DFT results

At the DFT-HSE06 level, RhLiSe2 (P-3m1, trigonal) shows a length of lattice vector a of 3.731 Å, a unit-cell parameter c of 5.918 Å, a mass density of 6.235 g/cm³, an average nearest-neighbor distance of 2.559 Å, a min. Se–1NN distance of 2.499 Å and a first-shell Se bond distance (max.) of 2.739 Å.